Simulation summary

compound & symmetry & method & remark & result \\
\hline
CdO6TeTi & P312 & r²SCAN & doubtful & harmonic mean of the directional hole effective masses 2.078 m_e \\
Ga2MnO3S & P1 & GGA-PBEsol & not the ground state; doubtful & harmonic mean of the directional hole effective masses 2.207 m_e \\
Cl3H4NPb & R3 & mBJ & - & harmonic mean of the directional hole effective masses 0.502 m_e \\
In5AlP6 & P3m1 & optB88-vdW & - & harmonic mean of the directional hole effective masses 0.194 m_e \\
AsInLi2S4 & I-42m & GGA-PBEsol & - & harmonic mean of the directional hole effective masses 0.324 m_e; G_Hill 16.06 GPa; VRH Young's modulus 40.44 GPa; elastic tensor component C11 61.47 GPa; elastic tensor component C12 26.23 GPa \\
ordered Mg0.75Hg0.25S & P-43m & GAM & - & harmonic mean of the directional hole effective masses 0.614 m_e; G_Hill 21.38 GPa; VRH Young's modulus 56.37 GPa; elastic tensor component C11 67.90 GPa; elastic tensor component C12 43.69 GPa \\
K4CdAsP & R3m & LDA & - & harmonic mean of the directional hole effective masses 2.013 m_e; G_Hill 9.01 GPa; VRH Young's modulus 23.44 GPa; frequency of the highest optical mode at Γ in the computed cell 348.0 1/cm; energy relative to the composition-weighted average of K4CdAs2 and K4CdP2 in their R-3m forms 0.903 meV per atom; ν_H 0.301 \\
KRhS2 & P-3m1 & PBEsol+SOC & - & harmonic mean of the directional hole effective masses 1.312 m_e \\
ordered Cu2ZnSi0.5Ge0.5Se2.5S1.5 & P1 & LDA & doubtful: the gap is so narrow that the bands may be inverted & harmonic mean of the directional hole effective masses 0.215 m_e \\
ordered CsAcSe1.5S0.5 & Pm & GGA-PBEsol & doubtful & harmonic mean of the directional hole effective masses 0.623 m_e \\
AgInP2SSe5 & P1 & r2SCAN+D3(BJ) & doubtful & harmonic mean of the directional hole effective masses 0.875 m_e \\
Ba3MgSe4 & Pm-3m & GGA-PBEsol & - & harmonic mean of the directional hole effective masses 0.273 m_e; G_Hill 23.28 GPa; VRH Young's modulus 59.07 GPa; frequency of the highest optical mode at Γ in the computed cell 146.7 1/cm; ν_H 0.269; isotropic aggregate V_P 3.909 km s⁻¹ \\
ordered Al2S2Te0.5Se0.5 & Cm & rVV10 & - & harmonic mean of the directional hole effective masses 0.398 m_e; G_Hill 17.04 GPa; VRH Young's modulus 43.02 GPa; frequency of the highest optical mode at Γ in the computed cell 463.2 1/cm; energy relative to the composition-weighted average of Al2S2Se and Al2S2Te in their C2/m forms 3.694 meV per atom; ν_H 0.263 \\
KTe2Tl & I4/mcm & r2SCAN+D3(BJ) & doubtful: the gap is so narrow that the bands may be inverted & harmonic mean of the directional hole effective masses 0.608 m_e \\
Cl3PSr3 & Pm-3m & PBEsol+D3(BJ)+SOC & - & harmonic mean of the directional hole effective masses 0.418 m_e \\
lanthanum scandate (LaScO3) & P2_1/m & AM05 & doubtful & harmonic mean of the directional hole effective masses 2.025 m_e \\
ordered Cs0.5Rb0.5I & P4/mmm & LDA & doubtful & harmonic mean of the directional hole effective masses 0.746 m_e \\
MgZn3SeTe2S & Pm & LDA & doubtful: the gap is so narrow that the bands may be inverted & harmonic mean of the directional hole effective masses 0.213 m_e \\
Ca2F8Sn & C2/m & r²SCAN & doubtful & harmonic mean of the directional hole effective masses 4.606 m_e \\
calcium trisulfide (CaS3) & Aea2 & WC & - & harmonic mean of the directional hole effective masses 0.616 m_e \\
As2BaO8Ti & P-3m1 & r²SCAN & - & harmonic mean of the directional hole effective masses 1.819 m_e \\
K3Na3O2S & Cm & GGA-PBEsol & doubtful & harmonic mean of the directional hole effective masses 6.999 m_e \\
Sc2Se2Te & Immm & r²SCAN & - & harmonic mean of the directional hole effective masses 0.256 m_e; G_Hill 30.61 GPa; VRH Young's modulus 75.48 GPa; ν_H 0.233; isotropic aggregate V_P 4.375 km s⁻¹ \\
GeMgTe2 & R-3m & r²SCAN & - & harmonic mean of the directional hole effective masses 0.874 m_e \\